Computed values

With r2SCAN+rVV10//rev-vdW-DF2, we obtain for CH₃OH* → CH₂OH* + H* on Ru(0001) precovered with 2.9 tmm nm⁻² (1.02 nm² cell, tmm: trimethylenemethane) (remark: the same calculation in rev-vdW-DF2 missed its lab check on clean surfaces' barriers; it binds differently on the clean surface) a transition-state energy relative to that on the clean surface, both referenced to the gas phase of 0.58 eV.
With r2SCAN+rVV10//rev-vdW-DF2, we obtain for the decomposition of surface-bound CH₃CH(CH₃)OH to surface-bound CH₃CH(CH₃)O and H on Mo(110) with 10.7 coadsorbed CO per nm² (1.12 nm² cell) (remark: the same calculation in rev-vdW-DF2 missed its lab check on clean surfaces' barriers; it binds differently on the clean surface) a transition-state energy relative to that on the clean surface, both referenced to the gas phase of 1.29 eV.
With optB88-vdW//rev-vdW-DF2, we obtain for CH₃C(O)CHC(CH₂)O* → CH₃C(O)CHCCH₂* + O* on Si-terminated PtSi(011) (b < a < c) with 15.8 Si nm⁻² preadsorbed (1.58 nm² cell) (remark: the same calculation in rev-vdW-DF2 missed its lab check on clean surfaces' barriers; the surface itself rearranges; the layer rearranges into a higher form than its reference, and a lower one may exist; the search may have missed a lower arrangement of the layer; the barrier may be too low, as DFT didn't follow the whole path; the clean surface was searched harder than the layer) a transition-state energy relative to that on the clean surface, both referenced to the gas phase of -0.63 eV.
Calculations on CH₃CH(CH₃)OH* dissociating to CH₃CH(CH₃)O* + H* on Ir(111) at 2.5 Me-amd/nm² (1.61 nm² cell, Me-amd: N,N'-dimethylacetamidinate) with r2SCAN+rVV10//rev-vdW-DF2 (remark: the same calculation in rev-vdW-DF2 missed its lab check on clean surfaces' barriers; it binds differently on the clean surface; the clean surface's cell may differ in width) yield a transition-state energy relative to that on the clean surface, both referenced to the gas phase of 0.11 eV.
Calculations on the reaction Rh(acac)(cod)* → Rh(cyclo[CCH2CH2CHCHCH2CH2CH])(acac)* + H* on Rh(211) precovered with 7.9 NH per nm² (1.78 nm² cell, acac: acetylacetonate, cod: 1,5-cyclooctadiene) with rev-vdW-DF2 (remark: this method missed its lab check on clean surfaces' barriers; the surface itself rearranges; the layer rearranges into a higher form than its reference, and a lower one may exist; the clean surface was searched harder than the layer; it binds differently on the clean surface) yield a transition-state energy relative to that on the clean surface, both referenced to the gas phase of 3.21 eV.
With rev-vdW-DF2, we obtain for SiH₃CH₃(ads) → CH₃(ads) + SiH₃(ads) on Mo₃Si(110) (Si termination, Si precoverage 8.9 nm⁻²) (1.35 nm² cell) (remark: this method missed its lab check on clean surfaces' barriers; the surface itself rearranges; it binds differently on the clean surface) a transition-state energy relative to that on the clean surface, both referenced to the gas phase of 1.53 eV.
Calculations on the reaction NiCp(NO)* → Ni(NO)* + (Cp)* on Al/Ni-terminated NiAl(110) precovered with 10.7 H per nm² (0.94 nm² cell) with rev-vdW-DF2 (remark: this method missed its lab check on clean surfaces' barriers; the barrier may be too high, as the path starts above the reactants' lowest state; the saddle has no imaginary mode on a rigid slab; the layer rearranges into a higher form than its reference, and a lower one may exist; the clean surface was searched harder than the layer) yield a transition-state energy relative to that on the clean surface, both referenced to the gas phase of 1.94 eV.